DFT results

Ru3Sc3GeSi2 (P-62m) / r2SCAN / atomic volume 15.7 Å³ per atom
Fe4Cu3YbO12 (Im-3) / r²SCAN+U / shortest Cu–O bond length 1.86 angstrom / shortest Fe–O bond length 1.99 angstrom / shortest Yb–O bond length 2.57 angstrom
Sn2GaZn2Ag7 (Cmmm), Sn-119 Moessbauer spectrometry / r2SCAN / Sn isomer shift relative to CaSnO3 or SnO2 2.19 mm/s / nuclear quadrupole splitting of Sn -0.58 mm/s / Vzz at the Sn nucleus 6.68 ×10²¹ V/m² / asymmetry parameter of the electric field gradient at Sn 0.58
V4CaO8 (Cm) / HSE06 / maximum absolute site-projected moment within V spheres 1.48 μ_B / maximum absolute site-projected moment within O spheres 0.11 μ_B
In2Pd2Zr (Pmmn) / r2SCAN / avg. Bader vol. (Zr) 15.1 Å^3 / avg. Bader vol. (Pd) 21.7 Å^3 / avg. Bader vol. (In) 21.3 Å^3
wurtzite AlAs / r2SCAN / Vzz at the Al nucleus 0.092 ×10²¹ V/m² / asymmetry parameter of the electric field gradient at Al 0.00 / Al NQCC (absolute value) 0.326 MHz / highest Al NQR frequency 0.098 MHz / Vzz at the As nucleus 0.77 ×10²¹ V/m² / asymmetry parameter of the electric field gradient at As 0.00
NiSr2P2 (C2/m) / r2SCAN / Ni 3d orbital occupancy per atom 9.0 / DOS-weighted average of E − EF over occupied Ni 3d states -1.70 eV / P 3p orbital occupancy per atom 4.4 / DOS-weighted average of E − EF over occupied P 3p states -2.65 eV
La6Ge3TeS2 (C2/m) / r²SCAN+rVV10 / formation energy per atom -1.62 eV per atom
WTa (Cm) / r2SCAN / N(EF) 0.69 per eV per atom
Cs2ZnSn3Se8 (P212121) / r²SCAN+rVV10 / shortest Zn–Se bond length 2.45 angstrom / shortest Sn–Se bond length 2.48 angstrom / shortest Cs–Se bond length 3.64 angstrom
NpMnBr5 (C2/c) / r²SCAN+U+rVV10 / me* along [101] 25 m0
PtLaP (P63/mmc) / r2SCAN / atomic volume 21.2 Å³ per atom
Fr8Br4Cl3 (C2/m) / r²SCAN+rVV10 / PDOS(EF) of bromine 4p orbitals per eV per atom of Br 0.007 / PDOS(EF) of chlorine 3p orbitals per eV per atom of Cl 0.003
As2Se2Cl (P-1) / r²SCAN with spin–orbit coupling / r2SCAN band gap with spin-orbit coupling 1.68 eV
Cu2Pd8Nb (C2/m) / r2SCAN / Cu NQCC (absolute value) 3.47 MHz / highest Cu NQR frequency 1.94 MHz
Al2Au2Y (I4/mmm) / r2SCAN / incompressibility 113 GPa
OsLa6O12 (R-3) / HSE06 / computed electronic band gap 1.49 eV
CuSrTeO6 (P312) / r2SCAN / ΔE to next VB (same spin) 0.45 eV
Cu2KF8 (I422) / r2SCAN / N(EF) 0.94 per eV per atom
Ti3Ag (P4/nmm) / r2SCAN / reflectivity (450 nm) 54 % / reflectivity (550 nm) 57 % / reflectivity (633 nm) 62 % / reflectivity (650 nm) 62 %
Pt2Ti (Cmcm) / r2SCAN / imaginary part of the interband dielectric function at 3 eV 33 / imaginary part of the interband dielectric function at 5 eV 10
Au2RbF8 (P-1) / r2SCAN / formation energy per atom -1.52 eV per atom
Pd2Ni (C2/m) / r2SCAN / incompressibility 174 GPa
In2ZnPd3Zr3 (Amm2) / r2SCAN / ħω_p 2.71 eV / vF,rms 3.89 ×10⁵ m/s / λ × ρ0 27.9 ×10⁻¹⁶ Ω m² / minimum unscreened plasma frequency 1.14 eV / largest principal plasma frequency 4.33 eV / resistivity scaling figure of merit ρλ for the best axis 11.6 ×10⁻¹⁶ Ω m²